First-principles data

## (11-20) rhombohedral GaAl3PSb3 surface (space group R3m), slab thickness = 6.4 Å
DFT-LDA results
remark: doubtful: it includes the strain energy of another functional's geometry
E_surf: 0.72 J/m²

## (110) monoclinic Ca3Mg2Ga4 surface (space group C2/m), slab thickness = 12.4 Å
MACE-MPA-0 (machine-learned potential) results
E_surf: 0.76 J/m²

## (11-20) trigonal YScPd2Ga2 surface (space group P-3m1), slab thickness = 4.4 Å
DFT (PBEsol) results
E_surf: 1.58 J/m²

## (100) tetragonal MgAg2Cu surface (space group I-4m2), slab thickness = 7.9 Å
r2SCAN meta-GGA results
E_surf: 1.08 J/m²

## (100) tetragonal MgC2 surface (space group P42/mnm), slab thickness = 3.9 Å
DFT-LDA results
remark: doubtful: it includes the strain energy of another functional's geometry
E_surf: 1.30 J/m²

## Ag2CuSnTe4 (space group I-42m), (100) surface, 12.2 Å film
HSE06 hybrid DFT results
remark: doubtful: it includes the strain energy of another functional's geometry
E_surf: 0.40 J/m²

## (001) orthorhombic LaZr2Sn surface (space group Cmcm), slab thickness = 8.8 Å
AM05 results
remark: doubtful: it includes the strain energy of another functional's geometry
E_surf: 1.47 J/m²

## (11-20) trigonal PdNi3GeSi surface (space group P3m1), slab thickness = 4.0 Å
r2SCAN meta-GGA results
E_surf: 1.63 J/m²

## (101) tetragonal NiCu4 surface (space group I4/mmm), slab thickness = 9.9 Å
PET-OMat-S (machine-learned potential) results
E_surf: 1.86 J/m²

## (010) orthorhombic BaAg5Zn2 surface (space group Immm), slab thickness = 3.8 Å
HSE06 hybrid DFT results
remark: doubtful: it includes the strain energy of another functional's geometry
E_surf: 0.75 J/m²

## FeCo5Pd2 (space group P3m1), (11-20) surface, 5.1 Å film
r2SCAN meta-GGA results
E_surf: 1.95 J/m²

## (11-20) rhombohedral Zr3NbN4 surface (space group R-3m), slab thickness = 4.8 Å
r2SCAN meta-GGA results
E_surf: 2.76 J/m²

## (110) cubic TiRuRhIn surface (space group F-43m), slab thickness = 8.8 Å
SevenNet-0 (machine-learned potential) results
E_surf: 1.27 J/m²

## galena (PbS), (110) facet, slab thickness = 10.4 Å
MACE-MPA-0 (machine-learned potential) results
E_surf: 0.37 J/m²

## Mg5Bi (space group R32), (10-10) surface, 8.0 Å film
MACE-MPA-0 (machine-learned potential) results
E_surf: 0.52 J/m²

## Mn3Ni2 (space group P4/mmm), (001) surface, 7.6 Å film
HSEsol results
remark: doubtful: it includes the strain energy of another functional's geometry
E_surf: 3.34 J/m²